Calculated properties

monoclinic SbAs3Se8 (space group No. 8)
functional: HSE06+D3(BJ)
remark: doubtful: it includes the strain energy of another functional's geometry
ΔH_mix relative to AsSe2 (C2/m) and SbSe2 (C2/m): 9.756 meV per atom